Calculated properties

PdTeI2 in No. 2 was studied in r2SCAN+rVV10, where its elastic tensor component C11 equals 36.4 GPa, its elastic tensor component C12 equals 16.8 GPa, its elastic tensor component C13 equals 16.3 GPa, its elastic tensor component C22 equals 62.0 GPa, its elastic tensor component C23 equals 13.2 GPa and its elastic tensor component C33 equals 30.3 GPa. C7H2AgI3O2 in No. 14 was studied in r2SCAN+rVV10, where its elastic tensor component C11 equals 18.5 GPa, its elastic tensor component C12 equals 11.8 GPa, its elastic tensor component C13 equals 12.5 GPa, its elastic tensor component C22 equals 28.2 GPa, its elastic tensor component C23 equals 12.7 GPa and its elastic tensor component C33 equals 38.5 GPa.